crystal & case & functional & remark & energy required to desorb the volatile reaction product [eV] \\
\hline
α-cristobalite SiO2(101) with 4.9 single silanols per nm² & etch step (*O)3SiF + HF(g) + H2O(g) → (*O)2SiF2 + *OH + H2O(g) (HF breaking the Si-O back bond, with H2O as the proton's relay; biaxially strained by +2%), 1.70 nm² cell & r²SCAN+rVV10 & not checked against measurements; a better way to the gas may need less & 0.58 \\